Calculated properties

Crystal & Symmetry & observed & Functional & Result \\
\hline
C8H8I2 & P21/c & - & r2SCAN+rVV10 shifted to the HSE06 gap & static index of refraction (electronic only) 1.99; electronic contribution to the dielectric constant 3.94; optical constant n at 589 nm 2.09; Δn (long-wavelength limit) 0.433; birefringence at 589 nm 0.570; Abbe number V_d 12 \\
gold scandium sulfide (AuScS2) & C2/c & - & r2SCAN shifted to the HSE06 gap & static index of refraction (electronic only) 2.72; electronic contribution to the dielectric constant 7.38; optical constant n at 589 nm 3.04; Δn (long-wavelength limit) 0.272; birefringence at 589 nm 0.354; direct absorption onset at α = 1 μm⁻¹ 2.55 eV \\
Tl2US2Br4 & C2/m & - & r2SCAN shifted to the HSE06 gap + spin-orbit coupling & static index of refraction (electronic only) 2.27; electronic contribution to the dielectric constant 5.17; optical constant n at 589 nm 2.47; Δn (long-wavelength limit) 0.203; birefringence at 589 nm 0.251; direct absorption onset at α = 1 μm⁻¹ 2.33 eV \\
Ca2ZnBi2 & Cmc21 & - & r2SCAN+rVV10 shifted to the HSE06 gap & static index of refraction (electronic only) 3.81; electronic contribution to the dielectric constant 14.5; optical constant n at 589 nm 4.76; Δn (long-wavelength limit) 0.105; birefringence at 589 nm 0.256; direct absorption onset at α = 1 μm⁻¹ 0.49 eV \\
Zr2AtCl5 & Amm2 & - & r2SCAN+rVV10 shifted to the HSE06 gap & static index of refraction (electronic only) 3.20; electronic contribution to the dielectric constant 10.3; Δn (long-wavelength limit) 2.829; birefringence at 589 nm 1.590; direct absorption onset at α = 1 μm⁻¹ 0.92 eV; computed optical absorption onset relative to E_g 0.09 eV \\
BiMnFeAmO6 & P21 & - & r2SCAN+U shifted to the HSE06 gap & static index of refraction (electronic only) 2.60; electronic contribution to the dielectric constant 6.74; optical constant n at 589 nm 2.96; Δn (long-wavelength limit) 0.018; birefringence at 589 nm 0.136; direct absorption onset at α = 1 μm⁻¹ 2.17 eV \\
RbLiLaBr5 & C2/c & - & r2SCAN+rVV10 shifted to the HSE06 gap & static index of refraction (electronic only) 1.72; electronic contribution to the dielectric constant 2.95; optical constant n at 589 nm 1.75; Δn (long-wavelength limit) 0.027; birefringence at 589 nm 0.029; Abbe number V_d 32 \\
Ra2YO3Cl & P4/nmm & - & r2SCAN shifted to the HSE06 gap & static index of refraction (electronic only) 1.89; electronic contribution to the dielectric constant 3.58; optical constant n at 589 nm 1.92; Δn (long-wavelength limit) 0.022; birefringence at 589 nm 0.023; Abbe number V_d 40 \\
Ba2CrO3Cl & P4/nmm & - & r2SCAN+U shifted to the HSE06 gap & static index of refraction (electronic only) 1.98; electronic contribution to the dielectric constant 3.92; optical constant n at 589 nm 2.03; Δn (long-wavelength limit) 0.018; birefringence at 589 nm 0.040; Abbe number V_d 23 \\
silver hafnium fluoride (Ag7Hf6F31) & R-3 & - & r2SCAN shifted to the HSE06 gap & static index of refraction (electronic only) 1.65; electronic contribution to the dielectric constant 2.73; optical constant n at 589 nm 1.67; Δn (long-wavelength limit) 0.007; birefringence at 589 nm 0.008; Abbe number V_d 72 \\
bismuth gold neptunium oxide (Bi2AuNpO8) & P-1 & - & r2SCAN shifted to the HSE06 gap & static index of refraction (electronic only) 2.36; electronic contribution to the dielectric constant 5.58; optical constant n at 589 nm 2.49; Δn (long-wavelength limit) 0.400; birefringence at 589 nm 0.461; direct absorption onset at α = 1 μm⁻¹ 2.54 eV \\
C2HK5N4 & P4/ncc & - & r2SCAN+rVV10 shifted to the HSE06 gap & static index of refraction (electronic only) 1.68; electronic contribution to the dielectric constant 2.81; optical constant n at 589 nm 1.71; Δn (long-wavelength limit) 0.221; birefringence at 589 nm 0.243; Abbe number V_d 31 \\
rubidium neodymium telluride (RbNdTe4) & P4/nbm & - & r2SCAN+rVV10 shifted to the HSE06 gap & static index of refraction (electronic only) 2.95; electronic contribution to the dielectric constant 8.70; optical constant n at 589 nm 4.04; Δn (long-wavelength limit) 0.798; birefringence at 589 nm 1.877; direct absorption onset at α = 1 μm⁻¹ 1.89 eV \\
C3H3Cu3I3N3 & Pnma & - & r2SCAN+rVV10 shifted to the HSE06 gap & static index of refraction (electronic only) 2.17; electronic contribution to the dielectric constant 4.73; optical constant n at 589 nm 2.57; Δn (long-wavelength limit) 0.028; birefringence at 589 nm 0.125; direct absorption onset at α = 1 μm⁻¹ 2.12 eV \\
C9H5O5Re & P-1 & - & r2SCAN+rVV10 shifted to the HSE06 gap & static index of refraction (electronic only) 1.89; electronic contribution to the dielectric constant 3.57; optical constant n at 589 nm 1.95; Δn (long-wavelength limit) 0.071; birefringence at 589 nm 0.082; Abbe number V_d 21 \\
CrSb3(PO4)6 & R3 & - & r2SCAN+U shifted to the HSE06 gap & static index of refraction (electronic only) 1.65; electronic contribution to the dielectric constant 2.74; optical constant n at 589 nm 1.67; Δn (long-wavelength limit) 0.011; birefringence at 589 nm 0.012; Abbe number V_d 54 \\
SrFeO3 (strontium ferrate(IV)) & C2/m & - & r2SCAN+U shifted to the HSE06 gap & static index of refraction (electronic only) 1.91; electronic contribution to the dielectric constant 3.63; optical constant n at 589 nm 1.96; Δn (long-wavelength limit) 0.095; birefringence at 589 nm 0.101; Abbe number V_d 21 \\
thallium silver hafnium sulfide (TlAgHfS3) & P21/m & - & r2SCAN shifted to the HSE06 gap & static index of refraction (electronic only) 2.73; electronic contribution to the dielectric constant 7.48; optical constant n at 589 nm 3.02; Δn (long-wavelength limit) 0.113; birefringence at 589 nm 0.189; direct absorption onset at α = 1 μm⁻¹ 2.30 eV \\
tantalum molybdenum oxide (Ta2Mo2O11) & R-3m & - & r2SCAN+rVV10 shifted to the HSE06 gap & static index of refraction (electronic only) 2.07; electronic contribution to the dielectric constant 4.29; optical constant n at 589 nm 2.14; Δn (long-wavelength limit) 0.022; birefringence at 589 nm 0.023; Abbe number V_d 22 \\
BaO2 (barium peroxide) & P21/c & BaO2 (I4/mmm): refractive index = 1.775 (at 589 nm, middle principal value) & r2SCAN shifted to the HSE06 gap & static index of refraction (electronic only) 1.81; electronic contribution to the dielectric constant 3.27; optical constant n at 589 nm 1.84; Δn (long-wavelength limit) 0.121; birefringence at 589 nm 0.127; Abbe number V_d 38 \\
Li2MnV(PO4)2(OH)2 & P-1 & - & r2SCAN+U shifted to the HSE06 gap & static index of refraction (electronic only) 1.80; electronic contribution to the dielectric constant 3.24; optical constant n at 589 nm 1.88; Δn (long-wavelength limit) 0.135; birefringence at 589 nm 0.255; direct absorption onset at α = 1 μm⁻¹ 2.74 eV \\
praseodymium copper selenide (PrCuSe2) & P21/c & - & r2SCAN shifted to the HSE06 gap & static index of refraction (electronic only) 2.99; electronic contribution to the dielectric constant 8.91; optical constant n at 589 nm 3.42; Δn (long-wavelength limit) 0.151; birefringence at 589 nm 0.346; direct absorption onset at α = 1 μm⁻¹ 1.66 eV \\
K3NaPu2O6 & C2/c & - & r2SCAN shifted to the HSE06 gap & static index of refraction (electronic only) 1.90; electronic contribution to the dielectric constant 3.62; optical constant n at 589 nm 1.98; Δn (long-wavelength limit) 0.219; birefringence at 589 nm 0.314; Abbe number V_d 10 \\
Cs3GeSe3 & C2/c & - & r2SCAN+rVV10 shifted to the HSE06 gap & static index of refraction (electronic only) 2.14; electronic contribution to the dielectric constant 4.58; optical constant n at 589 nm 2.30; Δn (long-wavelength limit) 0.011; birefringence at 589 nm 0.098; direct absorption onset at α = 1 μm⁻¹ 2.64 eV \\
Fr2K2OI2 & I4/mmm & - & r2SCAN+rVV10 shifted to the HSE06 gap & static index of refraction (electronic only) 1.78; electronic contribution to the dielectric constant 3.16; optical constant n at 589 nm 1.85; Δn (long-wavelength limit) 0.102; birefringence at 589 nm 0.171; direct absorption onset at α = 1 μm⁻¹ 2.46 eV \\
KYPaS4 & Imma & - & r2SCAN+rVV10 shifted to the HSE06 gap & static index of refraction (electronic only) 2.12; electronic contribution to the dielectric constant 4.47; optical constant n at 589 nm 2.22; Δn (long-wavelength limit) 0.067; birefringence at 589 nm 0.200; direct absorption onset at α = 1 μm⁻¹ 1.90 eV \\
barium mercury fluoride (Ba2HgF6) & Immm & - & r2SCAN shifted to the HSE06 gap & static index of refraction (electronic only) 1.58; electronic contribution to the dielectric constant 2.51; optical constant n at 589 nm 1.60; Δn (long-wavelength limit) 0.004; birefringence at 589 nm 0.004; Abbe number V_d 56 \\
C4H5N3 & C2/c & - & r2SCAN+rVV10 shifted to the HSE06 gap & static index of refraction (electronic only) 1.84; electronic contribution to the dielectric constant 3.40; optical constant n at 589 nm 1.92; Δn (long-wavelength limit) 0.549; birefringence at 589 nm 0.629; Abbe number V_d 15 \\
thallium zinc vanadium fluoride (Tl2ZnVF6) & Fm-3m & - & r2SCAN+U shifted to the HSE06 gap & static index of refraction (electronic only) 1.81; electronic contribution to the dielectric constant 3.28; optical constant n at 589 nm 1.85; direct absorption onset at α = 1 μm⁻¹ 3.94 eV; computed optical absorption onset relative to E_g 1.47 eV; direct absorption onset at α = 10 μm⁻¹ 5.54 eV \\
CuAlGeS4 & I-4 & - & r2SCAN shifted to the HSE06 gap & static index of refraction (electronic only) 2.46; electronic contribution to the dielectric constant 6.07; optical constant n at 589 nm 2.63; Δn (long-wavelength limit) 0.062; birefringence at 589 nm 0.093; Abbe number V_d 9.8 \\
C30H14F10 & P-1 & - & r2SCAN+rVV10 shifted to the HSE06 gap & static index of refraction (electronic only) 2.15; electronic contribution to the dielectric constant 4.60; Δn (long-wavelength limit) 1.326; birefringence at 589 nm 4.570; direct absorption onset at α = 1 μm⁻¹ 2.03 eV; computed optical absorption onset relative to E_g 0.17 eV \\
C10H10Cl2N2O2 & P21 & - & r2SCAN+rVV10 shifted to the HSE06 gap & static index of refraction (electronic only) 1.84; electronic contribution to the dielectric constant 3.38; optical constant n at 589 nm 1.95; Δn (long-wavelength limit) 0.360; birefringence at 589 nm 0.504; Abbe number V_d 7.0 \\